First-principles data

Within vdW-DF2, a Cu$_{i}^{0}$ center in In$_{3}$Ga$_{2}$P$_{5}$ (space group Imm2, no. 44) (30-atom cell, from the pure elements) (remark: doubtful: it includes the strain energy of another functional's geometry) is found to have a formation energy of 2.55 eV.

A H$_{i}^{0}$ center in In$_{2}$Ga$_{4}$P$_{3}$As$_{3}$ (space group P$\bar{4}$m2, no. 115) (24-atom cell, from the pure elements) was studied in r2SCAN, where its formation energy equals 1.76 eV.

Within PET-OMAD-S (machine-learned potential), a V$_{Rh}^{0}$ center in WMoRh$_{2}$ (space group I4/mmm, no. 139) (32-atom cell, from the pure elements) is found to have a formation energy of 3.38 eV.

A Tc$_{i}^{0}$ center in CsTcCl$_{6}$ (space group R$\bar{3}$m, no. 166) (32-atom cell, from the pure elements) was studied in r2SCAN, where its formation energy equals 1.58 eV.

Within HSE06, a Va$_{Al}^{0}$ center (site 1 of 2) in V$_{12}$MnAl$_{3}$ (space group Pmmm, no. 47) (32-atom cell, from the pure elements) (remark: doubtful: it includes the strain energy of another functional's geometry) is found to have a formation energy of 4.12 eV.

A neutral Zr vacancy (7-fold site) in Zr5Pb3Sb (space group P63/mcm) (36-atom cell, from the pure elements) was studied in r2SCAN, where its formation energy equals 1.79 eV.

A V$_{Ta}^{0}$ center in Ta$_{4}$NiAl (space group P4/mcc, no. 124) (24-atom cell, from the pure elements) was studied in PET-OMat-S (machine-learned potential), where its formation energy equals 3.15 eV.

A V$_{Ag}^{0}$ center (site 1 of 5) in PdAg$_{15}$ (space group P$\bar{6}$m2, no. 187) (32-atom cell, Ag-rich) was studied in PBEsol (remark: doubtful), where its formation energy equals 0.84 eV.

Within r2SCAN+SOC, a V$_{Hf}^{0}$ center in HfTa$_{2}$MoC$_{4}$ (space group I$\bar{4}$m2, no. 119) (32-atom cell, from the pure elements) is found to have a formation energy of 4.58 eV.

A C$_{N}^{0}$ center (site 2 of 4) in Hf$_{3}$Zr$_{2}$CN$_{4}$ (space group R3m, no. 160) (30-atom cell, from the pure elements) was studied in PET-OMAD-S (machine-learned potential), where its formation energy equals 1.82 eV.

An Au$_{Pd}^{0}$ center in Pd$_{3}$AuP$_{8}$ (space group R$\bar{3}$, no. 148) (24-atom cell, from the pure elements) was studied in PBEsol, where its formation energy equals 1.50 eV.

Within MACE-MPA-0 (machine-learned potential), a Nb$_{Ga}^{0}$ center in Nb$_{6}$PdGa (space group Pm$\bar{3}$, no. 200) (32-atom cell, from the pure elements) is found to have a formation energy of 0.84 eV.

Within PET-OMat-S (machine-learned potential), a V$_{Ni}^{0}$ center in ScNi$_{2}$P$_{2}$ (space group P$\bar{3}$m1, no. 164) (30-atom cell, from the pure elements) is found to have a formation energy of 1.72 eV.

A Ti$_{Zr}^{0}$ center in ZrTi$_{3}$N$_{2}$ (space group Amm2, no. 38) (24-atom cell, from the pure elements) was studied in HSE06 (remark: doubtful: it includes the strain energy of another functional's geometry), where its formation energy equals -0.04 eV.

Within r2SCAN-L, a V$_{Sc}^{0}$ center in ScHfMo$_{4}$ (space group F$\bar{4}$3m, no. 216) (24-atom cell, from the pure elements) (remark: doubtful: it includes the strain energy of another functional's geometry) is found to have a formation energy of 4.97 eV.

Within PBEsol, a V$_{Zn}^{0}$ center in Hf$_{2}$CuZn$_{6}$ (space group P$\bar{3}$m1, no. 164) (27-atom cell, from the pure elements) is found to have a formation energy of 0.95 eV.

A V$_{Ni}^{0}$ center (4-fold site) in Ca$_{2}$NbNi$_{3}$As$_{4}$ (space group P$\bar{4}$m2, no. 115) (30-atom cell, from the pure elements) was studied in PBEsol, where its formation energy equals 1.22 eV.

A V$_{Pd}^{0}$ center (site 5 of 5) in MgMnPd$_{14}$ (space group P4/mmm, no. 123) (32-atom cell, from the pure elements) was studied in r2SCAN, where its formation energy equals 1.41 eV.

A neutral N interstitial in HfNb2WN4 (space group P-6m2) (32-atom cell, from the pure elements) was studied in SOGGA11, where its formation energy equals 3.18 eV.

Within PET-OMat-S (machine-learned potential), a neutral P-on-S antisite in a sheet of YZnPS (32-atom cell, from the pure elements) is found to have a formation energy of 3.12 eV.

A V$_{Zn}^{0}$ center (site 1 of 3) in Sr$_{2}$CaZn$_{9}$ (space group C2/m, no. 12) (36-atom cell, from the pure elements) was studied in r2SCAN+rVV10, where its formation energy equals 1.15 eV.

Within PET-MAD-S 1.6 (machine-learned potential), a V$_{Hf}^{0}$ center (site 2 of 2) in CaHf$_{3}$Pd$_{12}$ (space group P4/mmm, no. 123) (32-atom cell, from the pure elements) is found to have a formation energy of 4.59 eV.

Within LDA, a B$_{i}^{0}$ center in Y$_{3}$GeTe$_{2}$ (space group P$\bar{3}$m1, no. 164) (24-atom cell, from the pure elements) (remark: doubtful: it includes the strain energy of another functional's geometry) is found to have a formation energy of 2.53 eV.

A Ga$_{In}^{0}$ center (site 1 of 3) in In$_{3}$Ga$_{4}$As$_{7}$ (space group P1, no. 1) (28-atom cell, from the pure elements) was studied in optB86b-vdW (remark: doubtful: it includes the strain energy of another functional's geometry), where its formation energy equals -0.35 eV.